Simulation summary

We ran RPBE on a single Mo adatom on Cu(100) with Ta in a quarter of its top layer (remark: not checked against measurements; the adatom is metastable, as it's lower once it enters or rearranges the surface; it may sink or react before it hops; the adatom is partly embedded, or the surface buckles under it; the added element's arrangement is assumed) and found that its hopping diffusion barrier in the easiest direction is 1.178 eV and its barrier for exchange with a surface atom is 0.181 eV.

We ran PBEsol on Pt/Pt(1 ML)/Ru(0001) with the overlayer pseudomorphic, single adatom (remark: not checked against measurements; the added element's arrangement is assumed) and found that its hopping diffusion barrier in the easiest direction is 0.182 eV.

We ran r2SCAN+rVV10 on a single adsorbed W atom on W(110) surface-alloyed with Pt to 25% of the top layer (remark: not checked against measurements; the added element's arrangement is assumed) and found that its hopping diffusion barrier in the easiest direction is 1.386 eV and its barrier for exchange with a surface atom is 1.179 eV.

We ran r2SCAN+rVV10 on isolated Co(ads) on biaxially strained Ta(110) (ε = −1.5%, compressive) (remark: not checked against measurements; functionals disagree on its spin) and found that its hopping diffusion barrier in the easiest direction is 0.452 eV.

We ran PBEsol on a lone Al ad-atom on Mo(100) (remark: the same calculation in r2SCAN+rVV10 missed its lab check on barriers) and found that its hopping diffusion barrier in the easiest direction is 1.288 eV and its barrier for exchange with a surface atom is 1.461 eV.

When a single Rh adatom on Si(100)-(2×1), with one Cl on each dimer atom is calculated with PBEsol (remark: the same calculation in r2SCAN+rVV10 missed its lab check on barriers; a lower route may have been missed; the adatom is metastable, as it's lower once it enters or rearranges the surface; it may sink or react before it hops; it lies within the top layers, so is no ordinary adatom), the hopping diffusion barrier in the easiest direction is 1.125 eV and the hopping diffusion barrier in the second easiest direction is 1.885 eV.